When a B-for-Hf substitution in monoclinic HfO2 (charge +1, spin 1, about C1 symmetry, nucleus: B with 3 O at 1.36 to 1.40 Å and 1 Hf at 2.55 Å, part of the defect, 3.08 Å from the atom with the most spin) is calculated with r²SCAN on HSE06 geometries (remark: a lower, rearranged state exists; in a test radical the isotropic part was over 25% off the all-electron value), the ¹¹B isotropic HFCC is -0.23 MHz and the A_dip(¹¹B) (A∥ = A_iso + 2A_dip) is -0.29 MHz.
We ran optB88-vdW//r²SCAN+rVV10 on an inhibitor layer of acetic acid (bound by AcOH → C2H3O2* + ½ H2) on clean (0001) facet of Ru (1.57 nm² of surface per supercell) (remark: r2SCAN+rVV10 missed its lab check on layers' densities and losses) and found that its reaction energy per additional molecule on increasing the coverage from 5.1 to 6.3 nm⁻² is -1.56 eV, its reaction energy per additional molecule on increasing the coverage from 6.3 to 7 nm⁻² is -1.45 eV, its reaction energy per additional molecule on increasing the coverage from 7 to 7.6 nm⁻² is -1.20 eV and its reaction energy per additional molecule on increasing the coverage from 7.6 to 8.3 nm⁻² is 0.52 eV.
When an O atom (neighbours Ga at 1.87 Å (which has 4 O), In at 2.09 Å (5 O), In at 2.21 Å (5 O), In at 2.54 Å (4 O); 2.4 Å from the defect) at an O vacancy (charge 0; the missing O was bonded to 2 In and 1 Ga; nearest metals Ga at 1.9 Å, In at 1.9 Å, In at 2.4 Å, Zn at 3.3 Å and Zn at 3.4 Å) in underdense amorphous InGaZnO4 of density 4.75 g/cm³ is calculated with LAK with a full core hole on r²SCAN geometries (remark: such values missed their lab check; a learned potential made the glass; the structure isn't a minimum in HSE06), the O K-edge XANES onset shift (same atom, with defect minus without) is -0.17 eV and the centre-of-gravity shift of the O K-edge absorption spectrum with respect to the same atom in the defect-free cell is -0.27 eV.
When atomic F adsorbed on α-cristobalite SiO2(101) with 4.9 Cl per nm² (surface coverage 0.61 /nm²) is calculated with RPBE-D3//r²SCAN+rVV10 (remark: not checked against measurements; at best metastable, as a reacted form is lower in r2SCAN+rVV10), the ΔE_ads (negative means binding) is -0.63 eV and the adsorption energy per half F2 molecule consumed, free F2 as reference is 0.34 eV.
When InGaZnO4 (R3m) with Hf on 6.25% of the In sites (7.7×10²⁰ cm⁻³) (crystal with Ga and Zn in separate layers, periodic array of neutral dopants, at the undoped r2SCAN lattice, site symmetry 3m, no spin-orbit coupling) is calculated with TASK on r²SCAN geometries (remark: not checked against measurements; another form is close in energy, and other methods may prefer it), the Fermi velocity relative to that of the undoped band, corrected for supercell zone folding is 0.99, the Fermi-surface spectral weight of the unfolded band is 99 %, the fraction of the band's weight on hafnium at the Fermi surface is 0.6 % and the band weight on replaced host atom (undoped, at FS) is 1.7 %.
We ran r²SCAN+rVV10 on Sb on Ge's site in free-standing monolayer GeSe (puckered) (remark: such values missed their lab check) and found that its charge-state transition level (+1/-1) referenced to the VBM is 0.89 eV, its charge-state transition level (+1/-1) under the CBM is 0.72 eV and its CTL (+1/-1) w.r.t. vacuum is -4.10 eV.
We ran ωB97M-V without VV10//ωB97X-D3(BJ) on gaseous Ru(CO)3(tBu-dad) (name: tricarbonyl(1,4-di-tert-butyl-1,4-diazabutadiene)ruthenium) (remark: not checked against measurements) and found that its isotropic static electronic polarizability is 34.9 Å³.
We ran scalar-relativistic r²SCAN on the isolated neutral Cl–Fe diatomic system (lowest electronic state found, relative to the separated-atom limit) (remark: not checked against measurements) and found that its energy relative to the separated atoms at R = 0.2 Å is 8444.8 eV, its energy relative to the separated atoms at R = 0.25 Å is 5310.1 eV, its energy relative to the separated atoms at R = 0.3 Å is 3473.6 eV, its energy relative to the separated atoms at R = 0.35 Å is 2349.7 eV, its energy relative to the separated atoms at R = 0.4 Å is 1631.7 eV and its energy relative to the separated atoms at R = 0.45 Å is 1167.4 eV.
We ran CCSD(T)//ωB97X-D3(BJ) on the gas-phase dissociative electron attachment e⁻ + SiF(OEt) → Si(OEt)⁻ + F (remark: not checked against measurements) and found that its 0 K thermochemical threshold energy is 6.07 eV.
When Mo in solid solution in Ir (space group Fm-3m) is calculated with PBEsol on r²SCAN geometries (remark: the same calculation in r2SCAN missed its lab check on differences between solutes; this route is in doubt), the equilibrium activation enthalpy of vacancy-assisted diffusion, with its most stable site as the zero of energy is 4.91 eV.
We ran rev-vdW-DF2//r²SCAN+rVV10 on the reaction [C6H6N]* + Ru(tmm)(CO)3 → [C6H6N]Ru(tmm)(CO)2* + CO (Ru(tmm)(CO)3 = tricarbonyl(trimethylenemethane)ruthenium) at a full inhibitor layer of aniline (bound by aniline + OH* → C6H6N* + H2O; 4.5 per nm²), less one molecule per cell, on amorphous Al2O3 with 7.2 OH per nm² (1.11 nm² cell) (remark: not checked against measurements; an unconfirmed saddle; one patch of a glass that a learned potential made; the slab has a lower form) and found that its ETS − E(separated reactants) is 1.36 eV and its reaction barrier from the adsorbed state is 1.79 eV.
We ran hybrid DFT (HSE06) on a Si dangling bond (backed by three Si) with added OH near the interface of HfO2 on Si(001) (interface 2 (lower Si(001) face in contact with HfO2), 0.7 Å into the Si) (remark: one site in one model; the site was built around H, so may be tight; a lower structure may be missing; the passivant also bonds to other atoms; a nearby site is lower; a lower state of another sort isn't counted; not checked against measurements) and found that its binding energy (positive if bound) relative to a free OH radical, charge 0 before and after is 5.51 eV, its binding energy (positive if bound) relative to a free OH radical (Fermi level at the VBM of Si) is 5.51 eV, its binding energy (positive if bound) relative to a free OH radical (Fermi level at mid-gap of Si) is 5.00 eV and its binding energy (positive if bound) relative to a free OH radical (Fermi level at the CBM of Si) is 4.44 eV.